Computed values

Zn$_{2}$ZrSi (space group P4/mmm); DFT (r2SCAN); mean interband ε″ (800–2500 nm): 16
PdSc$_{6}$C$_{4}$ (space group Cmcm); DFT (r2SCAN); free-carrier plasma energy without interband screening: 2.26 eV; minimum unscreened plasma energy over polarizations: 0.15 eV; lowest volume plasmon energy E$_{p}$: 12.16 eV; solar energy absorption of an opaque layer: 53 %; luminous transmittance T$_{lum}$ for a 10 nm thin film: 28 %; width of the hyperbolic region: 0.32 eV